DFT results

MgTiCl6 [R-3] was studied in an independent-particle absorption spectrum (r2SCAN+rVV10, shifted to G0W0's gap), where its Δn at 230 nm equals 0.015, its n(230 nm) equals 1.41 and its calculated absorption onset relative to the band gap equals 0.10 eV. Within an independent-particle absorption spectrum (r2SCAN+rVV10, shifted to G0W0's gap), ZrMgBr4Cl2 [C2, #5] is found to have a Δn at 230 nm of 0.309, a n(230 nm) of 2.61 and a calculated absorption onset relative to the band gap of 0.07 eV. Within an independent-particle absorption spectrum (r2SCAN, shifted to G0W0's gap), SnTiBa2O6 [Amm2, #38] is found to have a Δn at 230 nm of 0.157, a n(230 nm) of 2.71 and a calculated absorption onset relative to the band gap of 0.53 eV. As8O11 [P-1] was studied in an independent-particle absorption spectrum (r2SCAN, shifted to G0W0's gap), where its Δn at 230 nm equals 0.083, its n(230 nm) equals 2.20 and its calculated absorption onset relative to the band gap equals 0.11 eV.